Computed values

With PET-OMAD-S (machine-learned potential), we obtain for Ca2CuSi in Amm2 a lowest optical phonon frequency at Γ (imaginary shown as negative) of 93.46 cm^-1.

Calculations on CaGeN in P4/nmm with DFT (PBEsol) yield a density of states N(E) averaged over approximately EF ± 0.2 eV of 0.172 states/eV per atom.